DFT results

crystal; symmetry; system; functional; remark; result
Ag₃SnTe₃; No. 148; -; HSE06 hybrid DFT; -; theoretical E_g 1.0 eV
AgSnON (021) surface; No. 26; -; r2SCAN meta-GGA; may be polar; surface formation energy 0.9 J/m^2
UNbC2; R-3m; (10-14) surface; r2SCAN meta-GGA; -; electron work function 2.9 eV
RhCu₂Ga₇; No. 128; -; r2SCAN meta-GGA; -; "modulus of rigidity 48 GPa; Young's modulus (Y) 126 GPa"
Na2HgSnSe4; I-4; -; r2SCAN+rVV10; -; net magnetic moment μ 0.0 μ_B/atom
Sb₃Se₄; No. 166; -; optB86b-vdW; -; net magnetic moment μ 0.0 μ_B/atom
Gd₃GaO₆; No. 36; -; HSE06 hybrid DFT; -; theoretical E_g 5.3 eV
Rb₂GeP₂; No. 72; -; r2SCAN+rVV10; -; mean atomic volume 30 Å^3/atom
Sc₂O; No. 164; -; r2SCAN meta-GGA; -; "volumetric mass density 3.81 g/cc; energy relative to the most stable decomposition products 30 meV/atom; cohesive energy per atom 5.75 eV/atom; Fermi-level density of states 0.41 per eV per atom"
Sc5Ag3; P4/mmm; -; r2SCAN meta-GGA; the magnetic order is undecided; net magnetic moment μ 0.0 μ_B/atom
Bi₃GeS₆; No. 36; -; r2SCAN+rVV10; -; mean atomic volume 25 Å^3/atom
BaSrLaBiO₆; No. 2; -; r2SCAN+rVV10; -; κ_L along the highest-κ direction at 300 K (r2SCAN, BTE) 1.69 W m-1 K-1